wurtzite CdSe, Ca-for-Cd substitution, 1-in-18 replacement; DFT-PBEsol; ΔE_sub -2.22 eV
Mo3GeSi5 (Imm2), (010) surface, 19.3 Å film; hybrid DFT (HSE06); theoretical VBM–CBM gap 0.00 eV
Ga2Ag2Mg2Se5I (Cm), middle one of the dopant pairs; DFT (r2SCAN); cell parameter a 11.66 Å; unit-cell edge length b 8.959 Å; cell parameter along the c axis 13.81 Å; shortest I–I distance 6.138 Å
Ag2HfCl6 (P-31m), sheet, 3 layers; optB88-vdW (remark: doubtful: the cell may not be fully relaxed); electron affinity 4.57 eV
AgCo4Se8 (F-43m), (001) facet, 14.9 Å thick film; DFT (r2SCAN); γ_surf 0.37 J m⁻²
Au6HfMg5 (C2/m); SG4; density of states N(E) averaged over approximately E_F ± 0.4 eV 0.368 states/eV per atom
Al4Cu3Co5Mn4 (P-43m); DFT-PBEsol; density 7.236 g cm⁻³; average distance from each atom to its closest neighbor 2.458 Å; cell parameter a 5.714 Å; average distance from Co to its 8 nearest neighbors 2.469 Å; average distance from Cu to its 8 nearest neighbors 2.483 Å
InZnRhZr (F-43m), (110) facet, 4.6 Å thick film; DFT (r2SCAN); density of states N(E) averaged over approximately E_F ± 0.2 eV 0.840 states/eV per atom
WTa3Se8 (Cm), neutral Se monovacancy (site 8 of 8), 36-atom host supercell; mBEEF; density of states N(E) averaged over approximately E_F ± 0.4 eV 0.338 states/eV per atom
Re2Mo3S10 (Cm); r2SCAN+D3(BJ); volume 17.8 A^3/atom
Ba3Ga2Al3 (P63/mmc), La substituting for Ba (14-fold site), 1 in 12; DFT (r2SCAN); density of states N(E) averaged over approximately E_F ± 0.4 eV 0.396 states/eV per atom
AgBa4Ge (C2/c), (001) facet, 12.3 Å thick film; hybrid DFT (HSE06) (remark: doubtful: it includes the strain energy of another functional's geometry); γ_surf 0.39 J m⁻²
Al5GaLa2 (Amm2), (010) facet, 13.2 Å thick film; hybrid DFT (HSE06) (remark: doubtful); density of states N(E) averaged over approximately E_F ± 0.2 eV 0.366 states/eV per atom
PdGeSe4 (P2/m), two-dimensional crystal, 2-layer slab; DFT (LDA) (remark: doubtful: the gap is so narrow that the bands may be crossed or inverted); theoretical E_g (direct) 0.416 eV
Bi2CaLi2Na2 (R-3m), (11-20) facet, 12.3 Å thick film; MS0; electron affinity 3.13 eV
Al2MnCr (P4mm), (110) facet, 4.1 Å thick film; hybrid DFT (HSE06); magnetic moment 2.01 μB per atom
AgCu2BiF8 (I-4), neutral Ag-on-Cu antisite (site 2 of 2), 24-atom cell, from the pure elements; SevenNet-l3i5 (machine-learned potential); formation enthalpy 0.88 eV
B1 YN, Ru-for-Y substitution, 12.5% Ru-doped; DFT (r2SCAN); cell parameter a 4.803 Å; ⟨d⟩ from the doped site to its 6 NNs 2.371 Å; relative variation of the volume per atom -5.553 %
Ga2AlLi3S6 (Cm); DFT-PBEsol; average distance from Al to its 6 nearest neighbors 2.428 Å; average distance from Ga to its 6 nearest neighbors 2.472 Å
MgSiPAs (Cc), (010) surface, 8.3 Å film; DFT-PBEsol; γ_surf 0.80 J m⁻²
AlCdAsSe (R3m), Sn-for-Al substitution, 1-in-7 replacement; DFT (r2SCAN); cell parameter a 4.172 Å; cell parameter along the c axis 20.81 Å; ⟨d⟩ from the doped site to its 4 NNs 2.723 Å; relative variation of the volume per atom 2.881 %
Ti4C2AsSe (P-6m2), neutral interstitial Se, 32-atom host supercell; hybrid DFT (HSE06); density of states N(E) averaged over approximately E_F ± 0.4 eV 0.276 states/eV per atom
Bi3Rh4PS4 (R3); MACE-MPA-0+D3(BJ) (machine-learned potential); volume 18.3 A^3/atom
AlLaBaS4 (P21/m), Zr-for-La substitution, 1-in-4 replacement; HISS; theoretical largest gap near E_F 1.663 eV; theoretical electronic gap between occupied and empty levels 1.323 eV; total spin moment m_s of the cell 1 μ_B; maximum local spin moment 0.625 μ_B
TiCdK2O4 (I-4), Zr-for-Ti substitution, 1-in-4 replacement; DFT (r2SCAN); cell parameter a 5.926 Å; cell parameter along the c axis 8.108 Å; ⟨d⟩ from the doped site to its 4 NNs 1.970 Å; relative variation of the volume per atom 2.139 %
CuPt2Co2 (Imm2), (010) facet, 3.6 Å thick film; HISS; magnetic moment 1.00 μB per atom
LuKO2 (P63/mmc), (11-20) facet, 5.0 Å thick film; r2SCAN+D3(BJ)-ATM; theoretical VBM–CBM gap 1.91 eV
HfZr2TiS8 (P2), sheet, 2 layers; rev-vdW-DF2; IP 6.39 eV
PdK2F4 (C2/m), (110) facet, 10.0 Å thick film; hybrid DFT (HSE06); γ_surf 0.29 J m⁻²
Ni16Fe6CoMn (Cmmm); DFT (r2SCAN); theoretical VBM–CBM gap 0.00 eV
HgCdAsBr (Pmma), two-dimensional crystal, 2-layer slab; rVV10; cleavage energy E_cl 0.44 J m⁻²
AlGaAsSb (Cm), (010) facet, 10.6 Å thick film; PET-MAD-S 1.6 (machine-learned potential); γ_surf 0.27 J m⁻²